Simulation summary

## W (space group Pm-3n), vacancy-mediated migration of iron, occupying the W lattice site, associated with a missing W atom
optB86b-vdW on r²SCAN geometries results
transition-state iron magnetic moment: 1.41 μB

## Ta (space group P42/mnm), Fe_Ta, most favorable crystallographically distinct site
optB86b-vdW on r²SCAN geometries results
local magnetic moment on Fe: 0.37 μB

## TaN (space group P-6m2), Fe_N
RPBE on r²SCAN geometries results
local magnetic moment on Fe: 0.11 μB